interstitial oxygen near the interface between amorphous ZrO$_{2}$ and the underlying amorphous SiO$_{2}$, site in a-ZrO$_{2}$ at 0.8 Å from interface no. 1, bound to 2 O in the +2 state and to 3 Zr in the -2 state; HSE06 (remark: one site in one model; a metastable level; not converged with the cell's size; its depth differs with its charge; this method missed its lab check; includes rebonding); mass-weighted displacement ΔQ between the charge states (+2/+1) 17.9 amu^½ Å